Simulation summary

We ran HSE06+D3(BJ) on interstitial O near the interface of amorphous SiO2 on monolayer MoS2 (0.1 Å into the monolayer MoS2 from interface 1, bonded to 1 S at charge 0, bonded to 1 S at charge -2) (remark: one site in one model; a charge may be bound only by the small cell) and found that its spin-only total magnetic moment of the supercell, charge state -1 is 1 μB, its nearest-neighbour distance of the O atom (O–S), q = -1 is 1.484 Å, its q_IAO(O), charge state -1 is -0.87 e and its highest Hirshfeld atomic spin density, on Mo, q = -1 is 0.41 μB.

When the band of the O-H stretch of hydrogen-bonded OH bonded to two Hf (one mode per cell) at the reacting site after the step O-H* + SiH3(NSi2H6) → O-SiH3* + disilazane on hydroxylated (-111)-oriented monoclinic HfO2 surface with 2.3 × 10¹⁴ terminal and 2.3 × 10¹⁴ bridging OH per cm² (1.3 nm² cell) is calculated with r²SCAN+rVV10 (remark: the product may have lower forms), the average interatomic distance in the bonds that stretch is 0.991 Å, the interatomic force constant along the bond axis, from the Cartesian Hessian is 36.4 eV/Å² and the length of the H···O hydrogen bond is 1.78 Å.

When the ligand transfer F* + Ga(CH3)3 → CH3* + GaF(CH3)2, which hands CH3 to the added Al atom (originally bonded to 5 F) on α-AlF3 (01-12) surface with one additional AlF3 unit on it (1.92 nm² cell) is calculated with r²SCAN+rVV10 (remark: the saddle covers only part of the step), the interatomic C-Al distance in the activated complex (bond made by the reaction) is 2.44 Å, the interatomic Ga-F distance in the activated complex (bond made by the reaction) is 2.07 Å, the gallium-carbon distance in the transition-state geometry, for the bond that breaks is 2.08 Å, the fluorine-aluminum distance in the transition-state geometry, for the bond that breaks is 1.72 Å and the lower bound on the imaginary frequency of the transition state is 83 cm-1.

When interstitial chlorine in WSi2 (space group No. 139) (most stable site, Cl next to 2 W and 6 Si, Cl taken from Cl2 gas) is calculated with r²SCAN+rVV10 on rescaled r²SCAN geometries (remark: not checked against measurements), the solution energy E_sol excluding zero-point energy is 8.76 eV and the energy of solution corrected for zero-point vibrations using r2SCAN frequencies is 8.82 eV.

When the band of the antisymmetric Mo-N stretch of NH bonded to two Mo and N (mixed with the skeletal bend at NH bonded to two Mo and N; Mo-N stretch of NH2 bonded to Mo and N; one mode per cell) at the reacting site after the step N2H4 → NHNH2* + H* (N2H4 dissociates at a bond to H) on clean Mo(110) surface (1.1 nm² cell) is calculated with PBEsol (remark: not checked against measurements; the product may have lower forms), the out-of-plane IR intensity per cell is 0.1 km/mol.

We ran rev-vdW-DF2 on a bilayer of GaSe-type GaInS2 (S-In-Ga-S from the bottom) on HfSe2 in AbC CaaC stacking (sites lettered from the bottom, anions in capitals, strained to a common lattice) (remark: not checked against measurements) and found that its electrostatic potential jump from the vacuum below to the vacuum above is 368.3 mV.

When SiH3Cl* scission to SiH2Cl* + H* on Si-terminated PtSi (011) (axis convention b < a < c) precovered by 6.3 Cl nm⁻² (1.58 nm² cell) is calculated with rev-vdW-DF2 (remark: this method missed its lab check on clean surfaces' barriers; the clean surface was searched harder than the layer; it binds differently on the clean surface), the transition-state destabilisation relative to the clean surface, both energies referenced to the gas (positive = less stable) is 0.43 eV.

We ran LAK with a full core hole on r²SCAN geometries on an O atom (neighbours In at 2.17 Å (which has 6 O), In at 2.20 Å (3 O), In at 2.23 Å (6 O), In at 2.34 Å (6 O); 3.5 Å from the defect) at an O vacancy (charge 0; the missing O was bonded to 3 In; nearest metals In at 1.7 Å, In at 1.8 Å, In at 2.8 Å, In at 3.3 Å and In at 3.7 Å) in amorphous InZnO_x (In/Zn = 2/1) (1 eV broadening, energy scale calibrated to ZnO's measured peak) (remark: not checked against measurements; a learned potential made the glass) and found that its O K-edge XANES peak height (absolute cross section, peak 1 of 3) is 0.77 Mb, its X-ray absorption cross-section σ at the 2nd of 3 O K-edge peaks is 0.88 Mb and its O K-edge XANES peak cross-section (peak 3 of 3) is 0.77 Mb.

We ran r²SCAN+rVV10 on r²SCAN geometries on an extra Sb atom in amorphous SiBCN with 8% H (mean over cells' lowest sites) (remark: not checked against measurements; the glass is a bond-switching model; the guest binds to a flaw of the glass in some cells; charge or spin leaves the guest in some cells; an electronic state is unsure) and found that its acceptor ionization energy (-/0) is 1.63 eV.

When a surface Ni atom (bonded to 9 Ni, and to S of the adsorbate; 0.1 Å above the adsorbate-free surface's top heavy atom; one of 2 alike) beside reacted EtSH (split into C2H5S (on Ni) and H (on Ni)) on clean Ni(111) surface (coverage 1.20 per nm²) is calculated with r²SCAN on r²SCAN+rVV10 geometries (remark: other products may be lower), the Bader charge on Ni in the ground state is 0.07 e, the Ni Bader charge (core-hole state, incl. hole charge) is 0.22 e, the ground-state spin moment on the nickel atom is 0.64 μB, the local spin moment m_s(Ni) with the core hole present is -0.03 μB and the difference between the highest and lowest initial-state Ni 2p3/2 shifts of like atoms is 0.06 eV.

When Re migration by the vacancy mechanism in PtAl2 (space group Fm-3m) (on Al's site, paired with a vacancy of Al, rich limits set by the pure elements or spontaneous vacancies, ignoring other compounds) is calculated with optB86b-vdW on r²SCAN geometries (remark: the same calculation in r2SCAN missed its lab check; a structure wasn't relaxed in its final electronic state; diffusion in real samples may be far faster), the Pt-rich activation energy for diffusion via equilibrium vacancies is 2.65 eV and the Al-rich activation energy for diffusion via equilibrium vacancies is 3.97 eV.

We ran rev-vdW-DF2 on an ordered monolayer of the carboxylic acid C7H6O2 (R-COOH → RCOO* + H*, R = phenyl, H* on a surface anion) on bare rutile TiO2(110) (3.49 molecules per nm², 2 per cell) (remark: this kind of calculation missed its lab check; sensitive to the slab's thickness; such tilts were far too large) and found that its average tail tilt angle from the surface normal is 27 degrees.